Computed values

crystal & space group & theory & remark & result & measured \\
\hline
Co$_{3}$PdFe$_{3}$ & R3 & r2SCAN & - & magnetic moment 2.0 μB per atom & - \\
CoNi$_{2}$Cu & Cmmm & MACE-MPA-0 (machine-learned potential) & without LO-TO splitting & highest zone-center phonon 276 cm⁻¹ & - \\
VAu$_{7}$ & Fm$\bar{3}$m & PBEsol & - & density 17.66 g/cm³; mean distance to the nearest neighbour 2.875 Å; lattice constant a 8.132 Å; mean distance from the V site to its 12 nearest neighbours 2.875 Å & - \\
B1 HfN & - & PW91 & - & bulk modulus 273 GPa & bulk modulus 306 GPa (rock salt, from single-crystal elastic constants) \\